{"formula": "wurtzite InN", "sg": "P63mc", "case": "+0.75% shear strain between [11-20] and [0001]", "xc": "DFT-PBEsol", "lowest optical phonon at the zone centre (negative if imaginary) [cm⁻¹]": 83.71}
{"formula": "CaLiPb2", "sg": "F-43m", "case": "fixed LiCaIn2 cell", "xc": "MACE-MPA-0 (machine-learned potential)", "lowest optical phonon at the zone centre (negative if imaginary) [cm⁻¹]": 84.93}